Compound & Symmetry & Case & Functional & Remark & Result \\
\hline
In3Mg2LiNa2 & #115 & spin-orbit: if heavy & r²SCAN & - & phonon-limited resistivity at 300 K along the best direction in r2SCAN, with any correction for spin-orbit coupling 32.21 μΩ cm; ratio of the highest to the lowest resistivity by direction in r2SCAN, with any correction for spin-orbit coupling 1.52; phonon-limited resistivity at 77 K by Ziman's formula in r2SCAN, with any correction for spin-orbit coupling 7.47 μΩ cm; rise of the phonon-limited resistivity with temperature at 300 K in r2SCAN, with any correction for spin-orbit coupling 0.347 % per K; Drude lifetime of the electrons at 300 K 15.0 fs; plasma energy in r2SCAN 2.99 eV \\
TlInGaI3 & P21/m & - & HSE06, on the structure from r2SCAN+rVV10 & - & electronic permittivity in HSE06 7.56 \\
YScSi2O4N2 & P-1 & - & r²SCAN & - & formation energy -2.81 eV per atom \\
IrRhSe3 & #161 & - & r2SCAN+rVV10 & - & density 9.38 g/cm³; energy above competing phases 32 meV/atom; cohesive energy 4.72 eV/atom \\
α-gallium sesquioxide & - & temperature: 300, bands: hse06, carriers: electrons, doping: 19 & strained cells' levels (r2SCAN, without spin-orbit coupling) & - & electrons' deformation potential 10.2 eV \\
Heusler SnNi2Li & - & (311)-oriented surface, without spin polarization & r²SCAN & - & surface energy 1.43 J/m² \\
ordered In0.5Ga1.5O3 & #146 & carriers: electrons & PBEsol, with HSE06's band energies & - & electron mobility from full matrix elements, along the best axis 400 cm²/(V s); electron mobility in the basal plane, where the crystal is tetragonal, trigonal or hexagonal 400 cm²/(V s); electron mobility along c, where the crystal is tetragonal, trigonal or hexagonal 360 cm²/(V s); weighted electron mobility, the mobility times the density-of-states mass to the power 3/2 45 cm²/(V s); momentum relaxation time of electrons 54 fs; size of the Seebeck coefficient with 10¹⁸ electrons per cm³, by that model 260 μV/K \\
WLi2N2 & #194 & temperature: 300 & HSE06 & - & lattice thermal conductivity along c at 300 K by the Boltzmann equation in HSE06 13.79 W/(m K) \\
VCu2LiO4 & #31 & - & HSE06 & - & theoretical least direct gap 2.76 eV; density 4.52 g/cm³; energy above competing phases 51 meV/atom \\
Ni2SrKH6 & #225 & - & r²SCAN & - & density 4.27 g/cm³; energy above competing phases 63 meV/atom; cohesive energy 2.90 eV/atom; states at Fermi level 0.24 per eV per atom \\
GeBrCl & #156 & (01-13)-oriented surface & r²SCAN & - & surface energy 0.01 J/m² \\
Lu2Zr3O9 & P-1 & - & r²SCAN & - & formation energy -3.77 eV per atom \\
AlFePrNaO6 & #11 & (11-1)-oriented surface & r²SCAN & may be polar & surface energy 1.23 J/m² \\
WTiGe2Si2 & #22 & - & PBEsol & - & net magnetic moment 0.00 μB per atom \\
ZnCaO2 & #166 & - & r²SCAN & - & volume 15.9 Å³ per atom \\
Be5LiNOF12 & #8 & - & HSE06+D3 & - & formation energy -2.87 eV per atom \\
MgHf3N4 & Pm-3m & - & r²SCAN & - & bulk modulus 259 GPa \\
RhVGe & #216 & - & r2SCAN+rVV10 & - & shear modulus 66 GPa; Young's modulus 176 GPa \\
Zr3Nb2Ir3 & P63/mcm & - & isotropic Eliashberg theory in r2SCAN & - & superconducting temperature by isotropic Eliashberg theory 1.5 K \\
AlOs4Zr3 & #166 & (10-10)-oriented surface & r²SCAN & - & surface energy 2.78 J/m² \\
KMgBr3 & Pnma & - & HSE06 & - & theoretical band gap 4.80 eV \\
AuPt2Ba & #166 & - & PBEsol & - & bulk modulus 79 GPa \\
LiY2Mg2AlB12 & Pmm2 & (010) surface & r²SCAN & - & surface energy 2.11 J/m² \\
ZnSi2As2Se2 & #111 & - & r2SCAN+rVV10 & - & net magnetic moment 0.00 μB per atom \\